Computed values

We ran r2SCAN on neutral interstitial C in Y₄PdS₂ (Cmcm) (28-atom cell) and found that its largest shift of a host atom is 0.604 Å.
We ran r2SCAN on neutral interstitial H in CuSbSnS₄ (Imma) (28-atom cell) and found that its largest shift of a host atom is 0.244 Å.
We ran r2SCAN on a neutral Te interstitial in Cd2SeTe (P-4m2) (32-atom cell) and found that its largest shift of a host atom is 1.425 Å.
We ran r2SCAN on neutral interstitial Cu in CaAg₂ZnF₈ (C2/m) (24-atom cell) and found that its largest shift of a host atom is 0.741 Å.